Simulation summary

When hcp Ti (-0.8% (0001) biaxial strain) is calculated with MEAM (force field), the lowest zone-centre optic mode frequency (negative when imaginary) is 168.1 cm^-1.